DFT results

formula, space group, system, theory, remark, result
TiFe2In, #123, "(110) facet, 6.4 Å thin film", BEEF-vdW, doubtful, DOS within ~0.2 eV of E_F 1.310 states/eV per atom; spin polarization ratio near the Fermi energy -48.15 %; max. atomic spin moment m_s 2.000 Bohr magnetons
Ti3PdAl2, #65, "(100) facet, 7.6 Å thin film", HLE17, -, DOS within ~0.2 eV of E_F 1.515 states/eV per atom